compound	space group	theory	configurational energy (Pmmn ordering taken as zero) [meV/atom]
hafnium zirconium oxide HfZrO₄	I4̄2m, No. 121	LDA	-0.212